- a-SiO2 slab with 4.1 surface OH per nm², reaction OH* + imidazole → N2C3H3* + H2O, 1.45 nm² cell: optB88-vdW//r²SCAN+rVV10 (remark: r2SCAN+rVV10 missed its lab check on barriers; one patch of a glass that a learned potential made; the adsorbed and transition states count from slightly different forms of the surface; the reference surface relaxed to a lower form; the slab has a lower form) surface reaction barrier starting from the adsorbed state 2.14 eV
- Si(100)-(2×1):H, one H per surface dimer atom, reaction Si-H* + MoCl5 → Si-Cl* + MoHCl4 (ligand's swap with surface hydrogen), 1.18 nm² cell: HSE06-D3(BJ)//r²SCAN+rVV10 with a ωB97M-V cluster correction (remark: not checked against measurements) barrier height referenced to the adsorbed state 0.75 eV, apparent activation energy (TS relative to the separated reactants) -0.16 eV, reverse activation barrier measured from the adsorbed final state 0.87 eV, Ea,overall incl. desorption (largest energy increase from any state to a later one) 0.75 eV